Computed values

At the r2SCAN+rVV10 level, monoclinic Pt3P4 in Cc, monoclinic shows a density of 10.74 g/cm³, an energy above competing phases of 51 meV/atom, a cohesive energy of 5.31 eV/atom and a states at Fermi level of 0.10 per eV per atom.
According to DFT-r2SCAN, hexagonal Ba3ZrO5 in P6_3/mmc, hexagonal has a density of 5.73 g/cm³, an energy above competing phases of 300 meV/atom and a cohesive energy of 5.83 eV/atom.
According to DFT-r2SCAN, triclinic NbSiO4 in P1, triclinic has a density of 3.73 g/cm³, an energy above competing phases of 61 meV/atom and a cohesive energy of 6.59 eV/atom.
At the r2SCAN+U level, Zn7Fe22O40 in P1 shows a density of 5.15 g/cm³.
At the DFT-r2SCAN level, orthorhombic TiMoSi2 in Pnma, orthorhombic shows a density of 5.74 g/cm³, an energy above competing phases of 77 meV/atom, a cohesive energy of 5.48 eV/atom and a states at Fermi level of 0.29 per eV per atom.
According to DFT-r2SCAN, HfTi3Fe2Pd3Sn4 in P42mc has a density of 8.45 g/cm³, an energy above competing phases of 21 meV/atom, a cohesive energy of 4.74 eV/atom and a states at Fermi level of 0.20 per eV per atom.
According to DFT-r2SCAN, trigonal Ca4O3 in P-3, trigonal has a density of 2.83 g/cm³, an energy above competing phases of 54 meV/atom, a cohesive energy of 5.11 eV/atom and a states at Fermi level of 0.15 per eV per atom.
According to DFT-r2SCAN, orthorhombic Sr9LaNi5O20 in Cmmm, orthorhombic has a density of 5.74 g/cm³, an energy above competing phases of 36 meV/atom, a cohesive energy of 5.15 eV/atom and a states at Fermi level of 0.32 per eV per atom.
At the DFT-r2SCAN level, triclinic Ag2IrWO6 in P-1, triclinic shows a density of 8.43 g/cm³, an energy above competing phases of 57 meV/atom, a cohesive energy of 5.00 eV/atom and a states at Fermi level of 0.17 per eV per atom.
At the r2SCAN+rVV10 level, tetragonal CuPtSe2 in P4_2/mmc, tetragonal shows a density of 8.38 g/cm³, an energy above competing phases of 94 meV/atom, a cohesive energy of 4.16 eV/atom and a states at Fermi level of 0.38 per eV per atom.
At the r2SCAN+rVV10 level, Sr2AgHgSnBi in P3m1 shows a density of 7.81 g/cm³, an energy above competing phases of 5 meV/atom, a cohesive energy of 2.99 eV/atom and a states at Fermi level of 0.03 per eV per atom.
At the DFT-r2SCAN level, monoclinic Ca2Ru3O8 in C2/m, monoclinic shows a density of 5.11 g/cm³, an energy above competing phases of 35 meV/atom and a cohesive energy of 5.36 eV/atom.
At the r2SCAN+U level, Ba(VO)2(PO4)2·4H2O in P-1 shows a density of 3.39 g/cm³ and an energy above competing phases of 5 meV/atom.
At the r2SCAN+U level, orthorhombic CuGeO3 in Pmma shows a density of 5.07 g/cm³ and an energy above competing phases of 19 meV/atom. Experiment gives CuGeO3 (Pmma) a density of 5.11 g/cm³.
According to r2SCAN+rVV10, monoclinic Hf2SnO6 in P2_1/c, monoclinic has a density of 9.12 g/cm³, an energy above competing phases of 46 meV/atom and a cohesive energy of 6.95 eV/atom.
According to DFT-PBEsol, trigonal LiCaGe3 in P-3m1, trigonal has a density of 4.23 g/cm³, an energy above competing phases of 39 meV/atom and a states at Fermi level of 0.14 per eV per atom.
At the r2SCAN+rVV10 level, VPt2Sb3 in Pm shows a density of 10.58 g/cm³, a cohesive energy of 4.74 eV/atom and a states at Fermi level of 0.338 per eV per atom.
At the r2SCAN+rVV10 level, orthorhombic RhVS4 in Pnma, orthorhombic shows a density of 4.61 g/cm³ and a cohesive energy of 4.61 eV/atom.
According to DFT-r2SCAN, monoclinic Cu2PtZrO5 in C2, monoclinic has a density of 6.66 g/cm³ and a cohesive energy of 5.19 eV/atom.
At the DFT-PBEsol level, tetragonal Cu7NiAl8S16 in P-4m2, tetragonal shows a density of 3.57 g/cm³, an energy above competing phases of 27 meV/atom and a states at Fermi level of 0.06 per eV per atom.
At the r2SCAN+U level, trigonal SrMn(CO3)2 in P-31c, trigonal shows a density of 3.58 g/cm³ and an energy above competing phases of 21 meV/atom.
At the DFT-r2SCAN level, orthorhombic AgPtAuO2 in Cmc2_1, orthorhombic shows a density of 13.04 g/cm³, an energy above competing phases of 44 meV/atom, a cohesive energy of 3.90 eV/atom and a states at Fermi level of 0.17 per eV per atom.
At the DFT-r2SCAN level, orthorhombic PrZn3WN5 in Pna2_1, orthorhombic shows a density of 7.17 g/cm³ and an energy above competing phases of 72 meV/atom.
At the DFT-r2SCAN level, tetragonal Cu4MgO3 in P-4m2, tetragonal shows a density of 6.29 g/cm³, an energy above competing phases of 119 meV/atom, a cohesive energy of 4.24 eV/atom and a states at Fermi level of 0.20 per eV per atom.
At the r2SCAN+rVV10 level, Ga2GeSb in R3m (no spin) shows a density of 5.50 g/cm³, a cohesive energy of 3.26 eV/atom and a states at Fermi level of 0.118 per eV per atom.
According to DFT-r2SCAN, monoclinic Fe2GeO5 in P2_1/c, monoclinic has a density of 5.67 g/cm³ and a cohesive energy of 5.08 eV/atom.
According to r2SCAN+rVV10, monoclinic CoTa2S6 in Pm, monoclinic has a density of 6.00 g/cm³, an energy above competing phases of 48 meV/atom, a cohesive energy of 5.39 eV/atom and a states at Fermi level of 0.29 per eV per atom.
According to DFT-r2SCAN, trigonal LaHfO in P-3, trigonal has a density of 9.31 g/cm³, an energy above competing phases of 101 meV/atom, a cohesive energy of 6.32 eV/atom and a states at Fermi level of 0.42 per eV per atom.
According to r2SCAN+rVV10, monoclinic Mg2P2O6·10H2O in Cm, monoclinic has a density of 1.99 g/cm³, an energy above competing phases of 58 meV/atom and a cohesive energy of 4.03 eV/atom.
According to DFT-r2SCAN, Sr3Tm2Si5 in P21/m has a density of 4.86 g/cm³, an energy above competing phases of 110 meV/atom and a states at Fermi level of 0.27 per eV per atom.
At the DFT-r2SCAN level, triclinic RuCu3Si3 in P-1, triclinic shows a density of 6.96 g/cm³, an energy above competing phases of 87 meV/atom and a states at Fermi level of 0.18 per eV per atom.
At the r2SCAN+rVV10 level, rhombohedral BiSc3O6 in R-3m, rhombohedral shows a density of 5.80 g/cm³, an energy above competing phases of 267 meV/atom and a cohesive energy of 6.23 eV/atom.